PBE+D3(BJ) gives trigonal LiSbO₂ in #156 a theoretical smallest direct gap of 1.803 eV.